Computed values

DFT (r2SCAN) run on Pd-Pt compound Pd5Pt2 [C2/m] finished: shear modulus = 58.1 GPa, Young's modulus = 159 GPa, Poisson ratio = 0.37, density = 14.5 g/cm³, hydrostatic bulk modulus = 202 GPa, universal anisotropy index = 1.5
DFT (r2SCAN) run on Y6RhP2S3 [C2/m] finished: shear modulus = 52.8 GPa, Young's modulus = 132 GPa, Poisson ratio = 0.25, density = 4.94 g/cm³, hydrostatic bulk modulus = 88.3 GPa, universal anisotropy index = 0.47
r2SCAN+rVV10 run on C4H14F4N2O2V [P-1] finished: shear modulus = 15.7 GPa, Young's modulus = 40.5 GPa, Poisson ratio = 0.29, density = 2.04 g/cm³, hydrostatic bulk modulus = 28.5 GPa, universal anisotropy index = 1.3
DFT (r2SCAN) run on Sc-Ni-Zn compound ScNiZn [P-62m] finished: shear modulus = 30.5 GPa, Young's modulus = 83.8 GPa, Poisson ratio = 0.38, density = 6.10 g/cm³, hydrostatic bulk modulus = 112 GPa, universal anisotropy index = 0.67